First-principles data

DFT (r2SCAN) run on monoclinic ZrO₂ in P2₁/c, (Si_Zr + V_O) complex, charge -1, at a 3-fold site of O, C1 symmetry, atom: the defect's Si, with 2 O and 1 Zr as neighbours finished: on-site force constant along the stiffest axis (all other atoms fixed) = 24.5 eV/Å², self-force constant along the middle principal axis with the rest of the lattice frozen = 18.9 eV/Å², minimum principal value of the onsite force-constant tensor Φii (all other atoms clamped) = 6.59 eV/Å²
rev-vdW-DF2 run on surface step NiCl₂* + H* → NiCl* + HCl* on the Ni/Si-terminated NiSi(111) surface at a preadsorbed H coverage of 2.6 nm⁻², supercell area of 1.16 nm² (remark: this method missed its lab check on clean surfaces' barriers; the layer rearranges into a higher form than its reference, and a lower one may exist; the clean surface's value is doubtful; the barrier may be too low, as DFT didn't follow the whole path) finished: TS energy shift, covered minus clean surface, gas-referenced = 0.53 eV
HSE06 ΔSCF on r²SCAN+rVV10 geometries run on bare hexagonal La2O3(0001), C atom (bonded to 3 H and N; one of 4 alike) of intact adsorbed SiMe2(NMe2)2, coverage 0.83 per nm² (remark: not checked against measurements; a little less sure, as it converged slowly) finished: C 1s binding energy shift relative to C bonded to 3 H and one N in gas-phase SiMe2(NMe2)2 = -1.28 eV
hybrid DFT (HSE06) run on monoclinic HfO₂ in P2₁/c, point defect Hg_Hf, charge -3, spin 1/2, about C1 symmetry, nucleus: O with 3 Hf at 2.07 to 2.16 Å, 2.64 Å from the atom with the most spin (remark: this charge is never the stable one) finished: p-projected spin magnetization within the atom's PAW sphere = 0.023 electrons
ωB97X-D3(BJ) run on gas-phase InF₃···SiCl(CH₃)₃ adduct formed prior to ligand exchange to InClF₂ and SiF(CH₃)₃, spin singlet finished: d(In–F) for the bond broken by the reaction = 1.96 angstrom, Mayer bond order of the In–F bond broken in the reaction = 0.77, d(Si–Cl) for the bond broken by the reaction = 2.17 angstrom, Mayer bond order of the Si–Cl bond broken in the reaction = 0.81, d(In–Cl) for the bond formed by the reaction = 2.55 angstrom, Mayer bond order (MBO) of the In–Cl bond created during the reaction = 0.40
optB88-vdW//rev-vdW-DF2 run on SiH₃N(CH₃)₂* → N(CH₃)₂* + SiH₃* on the Sc/Si-terminated ScSi(010) surface (lattice parameters c < a < b) (remark: not checked against measurements) finished: energy of reaction with all species adsorbed separately = -0.27 eV
rev-vdW-DF2 run on the reaction Al(CH3)2Cl* → Al(CH3)Cl* + CH3* on Al/Sc-terminated Al3Sc(111) precovered with 2.5 Me-amd per nm², 2.03 nm² cell, Me-amd: N,N'-dimethylacetamidinate (remark: this method missed its lab check on clean surfaces' barriers; the layer rearranges into a higher form than its reference, and a lower one may exist; it binds differently on the clean surface; the clean surface's cell may differ in width) finished: TS energy shift, covered minus clean surface, gas-referenced = 0.50 eV
r²SCAN+rVV10 on r²SCAN geometries run on Ru atom inserted into amorphous ZnSnO₃, midgap Fermi level (remark: not checked against measurements; a learned potential made the glass; the cell was lower at charge +3, which isn't counted; charge or spin leaves the guest in some cells) finished: energetically favoured charge state = 4 e
DFT (r2SCAN) run on alpha-Al₂O₃ in R3̄c, (Si_Al + Hᵢ) complex, spin magnetic moments of 0 and 1 μB in charge states 0 and -1, respectively (remark: from an extrapolated curve; such values missed their lab check) finished: ΔE_rel at q = -1, initial geometry q = 0 = 1.73 eV, electron–phonon coupling strength (Huang–Rhys factor) in charge state -1, from the geometry of charge state 0 = 24
BEEF-vdW on rev-vdW-DF2 geometries run on pristine RuAl(110), ordered monolayer of the carboxylic acid C8H8O2 (R-COOH → RCOO* + ½ H2, R = benzyl), coverage 3.19 molecules nm⁻², 2 per surface cell (remark: this kind of calculation missed its lab check; r2SCAN+rVV10's magnetism here may be an artefact; such changes were mostly too negative; a ring has leant over, and binds through its carbons) finished: work function shift relative to the uncoated surface = -1.13 eV
r²SCAN+rVV10 on rev-vdW-DF2 geometries run on unmodified copper (100), ordered monolayer of the carboxylic acid C8H8O2 (R-COOH → RCOO* + ½ H2, R = benzyl) (remark: not checked against measurements; a small difference, which magnifies errors) finished: reaction energy per additional molecule as coverage goes from 3.94 to 4.51 nm⁻² (negative if favourable) = -1.3 eV, reaction energy per additional molecule as coverage goes from 4.51 to 5.26 nm⁻² (negative if favourable) = -0.4 eV
binary-encounter-Bethe (BEB) theory on Hartree-Fock orbitals with an ωB97M-V threshold run on gaseous [AlBr3]2, name: aluminium tribromide dimer (remark: this method missed its lab check) finished: maximum total electron-impact ionization cross section = 26.8 Å²